According to PBEsol (partly with r²SCAN force constants) + T-matrix and Boltzmann transport, an interstitial tungsten atom in cubic diamond (C) (neutral charge state, defect density 1×10²⁰ cm⁻³) (remark: the same calculation in r2SCAN missed its lab check; from a small supercell, whose images affect the defect strongly) has a mean defect scattering rate of 4 THz phonons of 62 ns⁻¹, a mean defect scattering rate of 6 THz phonons of 780 ns⁻¹, a mean defect scattering rate of 8 THz phonons of 110 ns⁻¹, a mean defect scattering rate of 12 THz phonons of 82 ns⁻¹, a mean defect scattering rate of 16 THz phonons of 180 ns⁻¹ and a mean defect scattering rate of 24 THz phonons of 170 ns⁻¹. At the PBEsol (partly with r²SCAN force constants) + T-matrix and Boltzmann transport level, As on C's site in 4H-SiC (P63mc) (4H polytype, hexagonal (h) C site, charge +1, no free-carrier scattering, 1e20 defects/cm³) (remark: the same calculation in r2SCAN missed its lab check on dopants that give free carriers; the defect's scattering is probably a little low) shows a mean defect scattering rate of 2 THz phonons of 0.62 ns⁻¹, a mean defect scattering rate of 3 THz phonons of 5.0 ns⁻¹, a mean defect scattering rate of 4 THz phonons of 44 ns⁻¹, a mean defect scattering rate of 6 THz phonons of 170 ns⁻¹, a mean defect scattering rate of 8 THz phonons of 95 ns⁻¹ and a mean defect scattering rate of 12 THz phonons of 84 ns⁻¹. According to HSE06 (partly with r²SCAN force constants) + T-matrix and Boltzmann transport, the O vacancy in alpha-BeO (neutral charge state, defect density 1×10²⁰ cm⁻³) (remark: the same calculation in r2SCAN missed its lab check; a lower structure may have been missed; this charge state may not be the stable one) has a mean defect scattering rate of 3 THz phonons of 0.32 ns⁻¹, a mean defect scattering rate of 4 THz phonons of 1.0 ns⁻¹, a mean defect scattering rate of 6 THz phonons of 5.3 ns⁻¹, a mean defect scattering rate of 8 THz phonons of 19 ns⁻¹, a mean defect scattering rate of 12 THz phonons of 65 ns⁻¹ and a mean defect scattering rate of 16 THz phonons of 79 ns⁻¹. At the HSE06 (partly with r²SCAN force constants) + T-matrix and Boltzmann transport level, a substitutional carbon atom in diamond-cubic Ge (Fd-3m) (neutral charge state, defect density 1×10²⁰ cm⁻³) (remark: the same calculation in r2SCAN missed its lab check) shows a mean defect scattering rate of 0.5 THz phonons of 0.010 ns⁻¹, a mean defect scattering rate of 1 THz phonons of 0.18 ns⁻¹, a mean defect scattering rate of 1.5 THz phonons of 1.2 ns⁻¹, a mean defect scattering rate of 2 THz phonons of 11 ns⁻¹, a mean defect scattering rate of 3 THz phonons of 74 ns⁻¹ and a mean defect scattering rate of 4 THz phonons of 87 ns⁻¹. According to PBEsol (partly with r²SCAN force constants) + T-matrix and Boltzmann transport, a germanium substitutional on arsenic in zinc-blende AlAs (1E20 defects/cc, defect charge -1, free-carrier scattering off) (remark: the same calculation in r2SCAN missed its lab check on dopants that give free carriers; the defect's scattering is probably a little low; the change in the bonds probably reaches beyond the atoms calculated) has a mean defect scattering rate of 0.5 THz phonons of 0.0027 ns⁻¹, a mean defect scattering rate of 1 THz phonons of 0.049 ns⁻¹, a mean defect scattering rate of 1.5 THz phonons of 0.29 ns⁻¹, a mean defect scattering rate of 2 THz phonons of 3.7 ns⁻¹, a mean defect scattering rate of 3 THz phonons of 21 ns⁻¹ and a mean defect scattering rate of 4 THz phonons of 19 ns⁻¹. At the HSE06 (partly with r²SCAN force constants) + T-matrix and Boltzmann transport level, a selenium substitutional on arsenic in cubic InAs (F-43m) (1E20 defects/cc, defect charge +1, free-carrier scattering off) (remark: the same calculation in r2SCAN missed its lab check on dopants that give free carriers; the defect's scattering is probably a little low) shows a mean defect scattering rate of 0.5 THz phonons of 0.0063 ns⁻¹, a mean defect scattering rate of 1 THz phonons of 0.34 ns⁻¹, a mean defect scattering rate of 1.5 THz phonons of 6.4 ns⁻¹ and a mean defect scattering rate of 2 THz phonons of 7.5 ns⁻¹. At the PBEsol (partly with r²SCAN force constants) + T-matrix and Boltzmann transport level, an oxygen substitutional on phosphorus in zinc-blende BP (F-43m) (q = -1, O relaxed off-site, no electron–phonon scattering, defect density 1e20 cm⁻³) (remark: the same calculation in r2SCAN missed its lab check on dopants that give free carriers; from a small supercell, whose images affect the defect strongly) shows a mean defect scattering rate of 1.5 THz phonons of 0.28 ns⁻¹, a mean defect scattering rate of 2 THz phonons of 0.98 ns⁻¹, a mean defect scattering rate of 3 THz phonons of 7.1 ns⁻¹, a mean defect scattering rate of 4 THz phonons of 48 ns⁻¹, a mean defect scattering rate of 6 THz phonons of 150 ns⁻¹ and a mean defect scattering rate of 8 THz phonons of 110 ns⁻¹. According to PBEsol (partly with r²SCAN force constants) + T-matrix and Boltzmann transport, an arsenic substitutional on oxygen in wurtzite ZnO (charge 0, 1 unpaired e⁻, defect conc. 1E20/cm³) (remark: the same calculation in r2SCAN missed its lab check; leaves out scattering by the defect's spin or reorientation; the longest shear waves are probably too slow; sensitive to a small gap between the defect's levels) has a mean defect scattering rate of 0.5 THz phonons of 0.35 ns⁻¹ and a mean defect scattering rate of 1 THz phonons of 6.6 ns⁻¹. At the HSE06 (partly with r²SCAN force constants) + T-matrix and Boltzmann transport level, an interstitial hydrogen atom in β-Ga<sub>2</sub>O<sub>3</sub> (1E20 defects/cc, defect charge +1, free-carrier scattering off) (remark: the same calculation in r2SCAN missed its lab check on dopants that give free carriers; the defect's scattering is probably a little low; the longest shear waves are probably too slow) shows a mean defect scattering rate of 1 THz phonons of 0.066 ns⁻¹. According to r²SCAN + T-matrix and Boltzmann transport, a tin substitutional on aluminum in wurtzite AlN (P6<sub>3</sub>mc) (1E20 defects/cc, defect charge +1, free-carrier scattering off) (remark: this method missed its lab check on dopants that give free carriers; the defect's scattering is probably a little low) has a mean defect scattering rate of 2 THz phonons of 2.3 ns⁻¹, a mean defect scattering rate of 3 THz phonons of 27 ns⁻¹, a mean defect scattering rate of 4 THz phonons of 340 ns⁻¹, a mean defect scattering rate of 6 THz phonons of 110 ns⁻¹, a mean defect scattering rate of 8 THz phonons of 73 ns⁻¹ and a mean defect scattering rate of 12 THz phonons of 68 ns⁻¹. At the HSE06 (partly with r²SCAN force constants) + T-matrix and Boltzmann transport level, an interstitial aluminum atom in zinc-blende BN (1E20 defects/cc, defect charge +3, free-carrier scattering off) (remark: the same calculation in r2SCAN missed its lab check on dopants that give free carriers; the defect's scattering is probably a little low) shows a mean defect scattering rate of 3 THz phonons of 0.53 ns⁻¹, a mean defect scattering rate of 4 THz phonons of 1.8 ns⁻¹, a mean defect scattering rate of 6 THz phonons of 11 ns⁻¹, a mean defect scattering rate of 8 THz phonons of 62 ns⁻¹, a mean defect scattering rate of 12 THz phonons of 320 ns⁻¹ and a mean defect scattering rate of 16 THz phonons of 320 ns⁻¹. According to r²SCAN + T-matrix and Boltzmann transport, a germanium substitutional on gallium in ZB GaAs (1E20 defects/cc, defect charge +1, free-carrier scattering off) (remark: this method missed its lab check on dopants that give free carriers; the defect's scattering is probably a little low) has a mean defect scattering rate of 0.5 THz phonons of 0.0010 ns⁻¹, a mean defect scattering rate of 1 THz phonons of 0.018 ns⁻¹, a mean defect scattering rate of 1.5 THz phonons of 0.16 ns⁻¹, a mean defect scattering rate of 2 THz phonons of 2.2 ns⁻¹, a mean defect scattering rate of 3 THz phonons of 5.5 ns⁻¹ and a mean defect scattering rate of 4 THz phonons of 0.87 ns⁻¹. According to r²SCAN + T-matrix and Boltzmann transport, interstitial Cl in diamond cubic Si (Fd-3m) (charge +1, no free-carrier scattering, 1e20 defects/cm³) (remark: this method missed its lab check on dopants that give free carriers; rough, as an atom is too loosely held to be harmonic) has a mean defect scattering rate of 1 THz phonons of 0.13 ns⁻¹, a mean defect scattering rate of 1.5 THz phonons of 1.4 ns⁻¹, a mean defect scattering rate of 2 THz phonons of 1.4 ns⁻¹, a mean defect scattering rate of 3 THz phonons of 27 ns⁻¹, a mean defect scattering rate of 4 THz phonons of 89 ns⁻¹ and a mean defect scattering rate of 6 THz phonons of 76 ns⁻¹. According to r²SCAN + T-matrix and Boltzmann transport, Na on In's site in zinc-blende InP (F-43m) (charge -2, no free-carrier scattering, 1e20 defects/cm³) (remark: this method missed its lab check on dopants that give free carriers; the defect's scattering is probably a little low) has a mean defect scattering rate of 0.5 THz phonons of 0.20 ns⁻¹, a mean defect scattering rate of 1 THz phonons of 5.0 ns⁻¹, a mean defect scattering rate of 1.5 THz phonons of 66 ns⁻¹, a mean defect scattering rate of 2 THz phonons of 66 ns⁻¹ and a mean defect scattering rate of 3 THz phonons of 42 ns⁻¹. At the PBEsol (partly with r²SCAN force constants) + T-matrix and Boltzmann transport level, a vacancy on O's site in MgO (Fm-3m) (charge +2, no free-carrier scattering, 1e20 defects/cm³) (remark: the same calculation in r2SCAN missed its lab check on dopants that give free carriers; the defect's scattering is probably a little low; a lower structure may have been missed; this charge state may not be the stable one) shows a mean defect scattering rate of 2 THz phonons of 1.6 ns⁻¹, a mean defect scattering rate of 3 THz phonons of 7.4 ns⁻¹, a mean defect scattering rate of 4 THz phonons of 17 ns⁻¹, a mean defect scattering rate of 6 THz phonons of 58 ns⁻¹, a mean defect scattering rate of 8 THz phonons of 150 ns⁻¹ and a mean defect scattering rate of 12 THz phonons of 170 ns⁻¹. According to HSE06 (partly with r²SCAN force constants) + T-matrix and Boltzmann transport, interstitial Al in zinc-blende GeSi (F-43m) (ordered model, charge +1, no free-carrier scattering, 1e20 defects/cm³) (remark: the same calculation in r2SCAN missed its lab check on dopants that give free carriers; from a small supercell, whose images affect the defect strongly; the real, disordered material conducts heat much less well) has a mean defect scattering rate of 0.5 THz phonons of 0.0069 ns⁻¹, a mean defect scattering rate of 1 THz phonons of 0.12 ns⁻¹, a mean defect scattering rate of 1.5 THz phonons of 0.85 ns⁻¹, a mean defect scattering rate of 2 THz phonons of 5.9 ns⁻¹, a mean defect scattering rate of 3 THz phonons of 50 ns⁻¹ and a mean defect scattering rate of 4 THz phonons of 50 ns⁻¹. According to PBEsol (partly with r²SCAN force constants) + T-matrix and Boltzmann transport, a hydrogen substitutional on phosphorus in zinc-blende AlP (uncharged, H shifted off its lattice site, akin to an interstitial next to a vacancy, 1E20 defects per cm³) (remark: the same calculation in r2SCAN missed its lab check) has a mean defect scattering rate of 1 THz phonons of 1.0 ns⁻¹, a mean defect scattering rate of 1.5 THz phonons of 9.3 ns⁻¹, a mean defect scattering rate of 2 THz phonons of 100 ns⁻¹, a mean defect scattering rate of 3 THz phonons of 86 ns⁻¹, a mean defect scattering rate of 4 THz phonons of 89 ns⁻¹ and a mean defect scattering rate of 6 THz phonons of 110 ns⁻¹. According to r²SCAN + T-matrix and Boltzmann transport, an interstitial carbon atom in α-Al<sub>2</sub>O<sub>3</sub> (1E20 defects/cc, defect charge +4, free-carrier scattering off) (remark: this method missed its lab check on dopants that give free carriers; the defect's scattering is probably a little low) has a mean defect scattering rate of 2 THz phonons of 1.4 ns⁻¹, a mean defect scattering rate of 3 THz phonons of 6.6 ns⁻¹, a mean defect scattering rate of 4 THz phonons of 25 ns⁻¹, a mean defect scattering rate of 6 THz phonons of 260 ns⁻¹, a mean defect scattering rate of 8 THz phonons of 290 ns⁻¹ and a mean defect scattering rate of 12 THz phonons of 300 ns⁻¹. At the PBEsol (partly with r²SCAN force constants) + T-matrix and Boltzmann transport level, C on Sb's site in AlSb (F-43m) (charge -1, no free-carrier scattering, 1e20 defects/cm³) (remark: the same calculation in r2SCAN missed its lab check on dopants that give free carriers; the defect's scattering is probably a little low) shows a mean defect scattering rate of 0.5 THz phonons of 0.094 ns⁻¹, a mean defect scattering rate of 1 THz phonons of 2.1 ns⁻¹, a mean defect scattering rate of 1.5 THz phonons of 24 ns⁻¹, a mean defect scattering rate of 2 THz phonons of 100 ns⁻¹ and a mean defect scattering rate of 3 THz phonons of 220 ns⁻¹. According to r²SCAN + T-matrix and Boltzmann transport, a cobalt substitutional on gallium in zinc-blende GaP (q = -1, S = 3/2, without phonon–carrier scattering, n<sub>def</sub> = 1×10²⁰ cm⁻³) (remark: this method missed its lab check on dopants that give free carriers; the defect's scattering is probably a little low; leaves out scattering by the defect's spin or reorientation; the change in the bonds probably reaches beyond the atoms calculated) has a mean defect scattering rate of 0.5 THz phonons of 0.0027 ns⁻¹, a mean defect scattering rate of 1 THz phonons of 0.046 ns⁻¹, a mean defect scattering rate of 1.5 THz phonons of 0.25 ns⁻¹, a mean defect scattering rate of 2 THz phonons of 0.94 ns⁻¹ and a mean defect scattering rate of 3 THz phonons of 12 ns⁻¹. According to r²SCAN + T-matrix and Boltzmann transport, a vacancy on B's site in cubic BAs (F-43m) (charge -3, no free-carrier scattering, 1e20 defects/cm³) (remark: this method missed its lab check on dopants that give free carriers; a lower structure may have been missed; this charge state may not be the stable one) has a mean defect scattering rate of 1.5 THz phonons of 0.72 ns⁻¹, a mean defect scattering rate of 2 THz phonons of 2.5 ns⁻¹, a mean defect scattering rate of 3 THz phonons of 19 ns⁻¹, a mean defect scattering rate of 4 THz phonons of 130 ns⁻¹, a mean defect scattering rate of 6 THz phonons of 89 ns⁻¹ and a mean defect scattering rate of 8 THz phonons of 74 ns⁻¹. According to r²SCAN + T-matrix and Boltzmann transport, Si on In's site in bixbyite In2O3 (Ia-3) (S6-symmetric In site, charge +1, no free-carrier scattering, 1e20 defects/cm³) (remark: this method missed its lab check on dopants that give free carriers; the defect's scattering is probably a little low) has a mean defect scattering rate of 0.5 THz phonons of 0.016 ns⁻¹, a mean defect scattering rate of 1 THz phonons of 0.26 ns⁻¹, a mean defect scattering rate of 1.5 THz phonons of 1.4 ns⁻¹, a mean defect scattering rate of 2 THz phonons of 4.9 ns⁻¹, a mean defect scattering rate of 3 THz phonons of 34 ns⁻¹ and a mean defect scattering rate of 4 THz phonons of 55 ns⁻¹.